DFT results

a regular Ga-O bond near the interface of amorphous Al2O3 on β-Ga2O3(-201) (1.8 Å into the β-Ga2O3 from interface 1, total charge 0, reaction: Ga-O + H2 → Ga-H + H-O) was studied in DFT-HSE06 (remark: one path at one site in one model; the reactants have a lower arrangement; not checked against measurements), where its EIS relative to neutral site + H2(g) equals 2.20 eV.

Within DFT-HSE06, regular In-O bonding site near the all-amorphous interface of Al2O3 on InGaZnO4 (2.0 Å into the amorphous InGaZnO4 from interface 1, total charge 0, reaction: In-O + H2 → In-H + H-O) (remark: one path at one site in one model; the bonds that change differ from those named; an end point may not be fully relaxed; not checked against measurements) is found to have an EIS relative to neutral site + H2(g) of 0.38 eV, an energy at the top of the minimum-energy path relative to the unreacted neutral site and isolated H2 of 1.10 eV and an energy of the reaction-path end point relative to the neutral site and H2 at infinite separation of -0.36 eV.